First-principles data

Within r²SCAN+rVV10, a (101) slab of Mg₃Te₂Se in #9 is found to have a surface energy of 0.5 J/m².
The (100) surface of Fe2O3 in C2/m was studied in DFT-r2SCAN, where its surface energy equals 0.6 J/m². Measurements on Fe2O3 (R-3c) find a mean surface energy of 1.35 J/m² (300 K).
Within DFT-r2SCAN, a (501) slab of Be₂Zn₃Al₅As₅Te₅ in #17 is found to have a surface energy of 0.6 J/m².
A (101̄1) slab of Y₇Ga₁₆Pb intermetallic in #191 (differently terminated) was studied in DFT-r2SCAN, where its surface energy equals 1.1 J/m².
Within DFT-r2SCAN, a (022̄1) slab of Li₂Mo₃Se₄ (lithium molybdenum selenide) in #148 is found to have a surface energy of 0.5 J/m².
The (010) surface of Na8SrZnW2N8 in C2 was studied in DFT-r2SCAN (remark: may be polar), where its surface energy equals 0.7 J/m².
Within r²SCAN+rVV10, a (110) slab of TeSe in #1 is found to have a surface energy of 0.2 J/m².
A (100) slab of MnSc₂Mo₂O₁₂ (manganese scandium molybdenum oxide) in #60 was studied in DFT-r2SCAN, where its surface energy equals 0.4 J/m².
Within DFT-r2SCAN, a (213) slab of chalcopyrite BeSnAs₂ (remark: may be polar) is found to have a surface energy of 1.0 J/m².
A (112̄) slab of tristrontium magnesium disilicate in #15 was studied in DFT-r2SCAN, where its surface energy equals 1.1 J/m².
Within r²SCAN+D4, a (001) slab of Sc₂TaS₆ (scandium tantalum sulfide) in #12 is found to have a surface energy of 0.1 J/m².
Within r²SCAN+D4, a (111̄) slab of BiICl₄ in #15 is found to have a surface energy of 0.2 J/m².
The (210) surface of La3SnC in Pm-3m was studied in r²SCAN+rVV10, where its surface energy equals 1.1 J/m².
Within DFT-r2SCAN, the (001) surface of CuPaO4 in I4/mcm is found to have a surface energy of 0.5 J/m².
Within DFT-r2SCAN, a (101̄7) slab of Ti₃Mo₄ intermetallic in #166 is found to have a surface energy of 2.5 J/m².
Within DFT-r2SCAN, a (001) slab of CoCu₂In₃ intermetallic in #65 is found to have a surface energy of 1.0 J/m².
Within DFT-r2SCAN, a (100) slab of AgCuI₂ (silver copper iodide) in #122 is found to have a surface energy of 0.1 J/m².
A (100) slab of Na₂GaAlS₄ (sodium gallium aluminum sulfide) in #121 was studied in DFT-r2SCAN, where its surface energy equals 0.2 J/m².
A (101̄0) slab of KZn₄Ga intermetallic in #187 was studied in r²SCAN+rVV10, where its surface energy equals 0.7 J/m².
The (20-21) surface of YFe3Si2 in P6/mmm was studied in DFT-r2SCAN, where its surface energy equals 1.9 J/m².
A (112̄0) slab of La₃Ni₂RuAl₃ intermetallic in #189 (non-spin-polarized) was studied in DFT-r2SCAN, where its surface energy equals 1.1 J/m².
Within DFT-r2SCAN, the (01-15) surface of MgZrO3 in R-3 is found to have a surface energy of 1.3 J/m².
Within r²SCAN+rVV10, a (001) slab of sodium oxalate in #14 is found to have a surface energy of 0.4 J/m².
Within DFT-r2SCAN, a (101̄1) slab of CaCu5-type lanthanum pentanickel is found to have a surface energy of 1.9 J/m².
A (321) slab of beta-hafnium was studied in DFT-r2SCAN (remark: perhaps lowered by a distortion), where its surface energy equals 1.6 J/m².
The (10-11) surface of Ti2SnN in P63/mmc was studied in DFT-r2SCAN, where its surface energy equals 1.4 J/m².
A (010) slab of CaNb₂Se₄ (calcium niobium selenide) in #57 was studied in DFT-r2SCAN (remark: may be polar), where its surface energy equals 1.0 J/m².
The (110) surface of Zr3Te in I-4 was studied in DFT-r2SCAN, where its surface energy equals 1.3 J/m².
A (001) slab of Cs₃Pt₆Sn₂Ge₄ (cesium platinum tin germanide) in #69 was studied in DFT-r2SCAN, where its surface energy equals 0.3 J/m².
The (01-12) surface of alpha-AlF3 in R-3c was studied in DFT-r2SCAN, where its surface energy equals 1.1 J/m².
A (101) slab of NaLiNb₂Te₄ (sodium lithium niobium telluride) in #12 was studied in r²SCAN+rVV10, where its surface energy equals 0.5 J/m².
Within DFT-r2SCAN, a (101) slab of Be₂Ge₂As₃P in #5 is found to have a surface energy of 1.0 J/m².